Simulation summary

Q: What does hybrid DFT (HSE06) give for Ta5W4Al (P4/mmm)?
A: The calculated band gap is 0.00 eV.

Task: estimate the evGW0@PBEsol result for arsenic(III) fluoride (Ama2).
Answer: calculated band gap 9.16 eV